{"compound": "In4AlAs2P3", "space_group": "Imm2", "method": "GGA-PBEsol", "electron effective mass [electron masses]": 0.05}
{"compound": "lithium silver gallium sulfide (LiAgGa2S4)", "space_group": "I-42m", "method": "vdW-DF2", "electron effective mass [electron masses]": 0.21}
{"compound": "K3RbBr4F4", "space_group": "Amm2", "method": "optB88-vdW", "electron effective mass [electron masses]": 1.17}
{"compound": "potassium sodium rubidium selenide (KNaRb2Se2)", "space_group": "P4mm", "method": "GGA-PBEsol", "electron effective mass [electron masses]": 0.27}
{"compound": "Ra2SeF2", "space_group": "I4/mmm", "method": "HSE06", "electron effective mass [electron masses]": 0.26}
{"compound": "LuCsSeTe", "space_group": "R3m", "method": "r2SCAN+D3(BJ)-ATM+SOC", "electron effective mass [electron masses]": 0.43}
{"compound": "platinum nickel oxide (PtNiO4)", "space_group": "C2/m", "method": "SCAN+rVV10", "electron effective mass [electron masses]": 1.01}
{"compound": "MnCN2", "space_group": "P-6m2", "method": "GGA-PBEsol", "remark": "doubtful: the gap is so narrow that the bands may be inverted", "electron effective mass [electron masses]": 1.59}
{"compound": "Ti3SO5", "space_group": "P31m", "method": "r2SCAN+D3(BJ)", "remark": "doubtful", "electron effective mass [electron masses]": 1.84}
{"compound": "CsRbH2Cl4", "space_group": "I422", "method": "PBEsol+D3(BJ)", "electron effective mass [electron masses]": 0.42}
{"compound": "strontium silver rhodium hydride (SrAgRhH6)", "space_group": "F-43m", "method": "GGA-PBEsol", "electron effective mass [electron masses]": 0.55}
{"compound": "MgCd2Be2Te5", "space_group": "I-4m2", "method": "r²SCAN", "electron effective mass [electron masses]": 0.18}
{"compound": "Cs3AuI2", "space_group": "I4/mmm", "method": "WC", "electron effective mass [electron masses]": 0.58}
{"compound": "Cd3SSeTe", "space_group": "Imm2", "method": "GGA-PBEsol", "electron effective mass [electron masses]": 0.06}
{"compound": "MgLa2ZrO6", "space_group": "R3", "method": "GGA-PBEsol", "electron effective mass [electron masses]": 2.32}
{"compound": "cesium gold sulfide (CsAuS3)", "space_group": "C2/c", "method": "GGA-PBEsol", "remark": "doubtful", "electron effective mass [electron masses]": 0.55}
{"compound": "cesium sodium bismuth bromide (CsNa2BiBr6)", "space_group": "R3", "method": "r²SCAN", "remark": "doubtful", "electron effective mass [electron masses]": 1.16}
{"compound": "BeCd2S2Te", "space_group": "I-4m2", "method": "r2SCAN+rVV10", "electron effective mass [electron masses]": 0.17}
{"compound": "gallium tantalum oxide (GaTaO4)", "space_group": "Cmmm", "method": "WC", "electron effective mass [electron masses]": 0.59}
{"compound": "CaSrI3Br", "space_group": "C2/m", "method": "r²SCAN", "remark": "doubtful", "electron effective mass [electron masses]": 0.74}
{"compound": "BiGeSbSe4", "space_group": "R3m", "method": "HLE17", "electron effective mass [electron masses]": 0.47}
{"compound": "zinc indium lead chloride (ZnIn2PbCl6)", "space_group": "R3", "method": "WC", "electron effective mass [electron masses]": 0.44}
{"compound": "MgGeN2", "space_group": "R3m", "method": "r²SCAN", "electron effective mass [electron masses]": 0.16}
{"compound": "SnGe2S6", "space_group": "C2/c", "method": "GLLB-SC", "electron effective mass [electron masses]": 0.51}
{"compound": "magnesium beryllium copper fluoride (MgBeCu2F8)", "space_group": "P-1", "method": "HISS", "remark": "doubtful", "electron effective mass [electron masses]": 9.14}
{"compound": "Zn4MgSeTe4", "space_group": "Imm2", "method": "r²SCAN", "electron effective mass [electron masses]": 0.14}
{"compound": "BaScAgTeSe2", "space_group": "Cmc21", "method": "GGA-PBEsol", "electron effective mass [electron masses]": 0.66}
{"compound": "lead zinc sulfide (PbZn3S4)", "space_group": "P-43m", "method": "r²SCAN", "electron effective mass [electron masses]": 0.34}
{"compound": "calcium indium gallium telluride (Ca2In3GaTe8)", "space_group": "Pm", "method": "LDA", "electron effective mass [electron masses]": 0.29}
{"compound": "RbSr2O6At", "space_group": "R-3", "method": "LDA", "electron effective mass [electron masses]": 0.64}
{"compound": "Ga8TeSe7", "space_group": "P3m1", "method": "PBEsol+D3", "electron effective mass [electron masses]": 0.11}
{"compound": "rubidium potassium lead sulfide (RbKPb2S3)", "space_group": "Cm", "method": "r²SCAN", "electron effective mass [electron masses]": 0.75}